First-principles data

## clean Pt(111) surface, MoCl5 adsorbed on a full inhibitor layer of aniline (bound by aniline → aniline*; 1.8 per nm²), less one molecule per cell,, 1.67 nm² cell, gas at 10 Pa
transition-state theory on r2SCAN+rVV10 results
remark: not checked against measurements; with estimated vibrations
log10 θ<sub>eq</sub> of the intact molecule at 400 °C, neglecting reactions: 0.0

## hydroxylated monoclinic ZrO2(-111), with 4.5 bridging OH per nm², Hf(NO3)4 adsorbed, 1.33 nm² cell, gas at 10 Pa
transition-state theory on HSE06-D3(BJ)//r2SCAN+rVV10 results
remark: not checked against measurements; includes a rearrangement of the surface; the adsorbed molecule has a nearly broken bond
log10 θ<sub>eq</sub> of the intact molecule at 250 °C, neglecting reactions: 0.0